DFT results

When fluorite CdF2 (Fm-3m) (at 9 GPa) is calculated with r²SCAN, the mean electron mass is 0.40 electron masses. In the lab, CdF2 (Fm-3m) at ambient pressure shows an electron mass of 0.4 m_e.
When TlYSe2 (I4/mcm) is calculated with GGA-PBEsol (remark: without LO-TO splitting), the top optical phonon is 222 cm⁻¹.
When zincblende CdS (No. 216) is calculated with GGA-PBEsol (remark: doubtful), the mean linear thermal expansion coefficient at 300 K is 3.897 10⁻⁶/K. In the lab, CdS (wurtzite, P63mc) shows a linear thermal expansion coefficient of 4 10⁻⁶/K.
We ran GGA-PBEsol on B1 KBr and found that its density is 2.843 g/cm³, its mean distance to the nearest neighbour is 3.263 Å, its lattice constant a is 6.527 Å and its mean distance from the Br site to its 6 nearest neighbours is 3.263 Å. In experiments on it, the density is 2.765 g/cm³ (cubic) and a = 6.6 Å (NaCl type, 298 K).